| formula | space group | theory | result |
|---|---|---|---|
| Cd(SeH)Br | No. 12 | r2SCAN+rVV10 | field gradient Vzz (Se) 28.9 ×10²¹ V/m²; field gradient's asymmetry (Se) 0.41; field gradient Vzz (Br) -20.7 ×10²¹ V/m²; field gradient's asymmetry (Br) 0.55; quadrupole coupling size (Br) 155 MHz; highest NQR line (Br) 81.2 MHz |
| Y8Te4Se3S | No. 166 | r2SCAN+rVV10 | field gradient Vzz (Se) -1.76 ×10²¹ V/m²; field gradient's asymmetry (Se) 0.43; field gradient Vzz (S) -0.36 ×10²¹ V/m²; field gradient's asymmetry (S) 0.00; quadrupole coupling size (S) 0.601 MHz; highest NQR line (S) 0.301 MHz |